DFT (r2SCAN) gives AuRuTaMg (space group F-43m, No. 216) (on the lattice of MgTaRuIr) a mean distance to the nearest neighbour of 2.701 Å and a mean distance from the Au site to its 8 nearest neighbours of 2.701 Å.
DFT (r2SCAN) predicts that C15 Co2Zr (+1.5% biaxial strain in the (001) plane) has a density of states within about 0.2 eV of the Fermi level of 1.245 states/eV per atom, an energy relative to the unstrained cell of 5.756 meV/atom and a mean in-plane stress, positive in tension of 4.384 GPa.
DFT (r2SCAN) predicts that ScHf2Fe9 (space group R-3m) (+4.5% biaxial strain in the (0001) plane, other dimensions held) has a net magnetic moment of 1.54 μB/atom.
DFT (r2SCAN) gives Co4ZrHf2Ge2Si2 (space group Immm, No. 71) an elastic Debye temperature of 478.6 K.